S₉Sb₂Si₃ (P6₃/m), -1% biaxial strain in the (0001) plane by r2SCAN+D3(BJ) -> volume 25 Å³/atom
As₃Ba₂Cu₃Sr (R32), +1% uniaxial strain along [11-20] by r2SCAN+D3(BJ)-ATM -> calculated band gap 0.0 eV
B₂GaNSb₂ (P3m1) by SevenNet-0 (machine-learned potential) -> elastic constant C44 17.56 GPa, Poisson's ratio (Hill average) 0.365, longitudinal speed of sound in a polycrystal 4.237 km/s, transverse speed of sound in a polycrystal 1.952 km/s, elastic Debye temperature 255.0 K
AuBa₂O₆Y (P4/mmm), P4/mmm order with 67% unlike pairs by PBEsol -> energy relative to the Fm-3m order 85.68 meV/atom
Ta5Al2C3 (R-3m) by PBEsol -> density of states within about 0.2 eV of the Fermi level 0.201 states/eV per atom
Pb₃S₆Sn₂Zn (C2/m) by r2SCAN -> electron effective mass 0.19 m_e
Fe2CoPd9 (P4/mmm), +2.25% shear strain between [001] and [100] by SevenNet-l3i5 (machine-learned potential) -> energy relative to the unstrained cell 2.351 meV/atom, shear stress 2.266 GPa
NiPd4In (Cmmm), at 6 GPa by HISS (remark: doubtful: it relaxed to a cell whose proportions differ from the given one's by over 8%) -> density of states within about 0.2 eV of the Fermi level 0.235 states/eV per atom, spin polarisation near the Fermi level 0.51 %, largest spin moment on one atom 0.977 μB